Simulation summary

| formula | symmetry | case | functional | remark | result |
|---|---|---|---|---|---|
| Ga₂AlBAs₄ | Cm, no. 8 | - | PBEsol | - | harmonic mean of the directional hole effective masses 0.143 m0 |
| WAl₃ | I4/mmm, no. 139 | - | EAM (force field) | - | V/N 16.8 Å^3/atom |
| InGaS2 | - | sheet, +2% biaxial strain in its plane | LDA | without LO-TO splitting | highest phonon wavenumber at q = 0 (without LO–TO splitting) 321 cm⁻¹ |
| Ru₂CoNi₂Si₁₀ | R3m, no. 160 | 8 GPa | r2SCAN | - | volume change -3.930 % |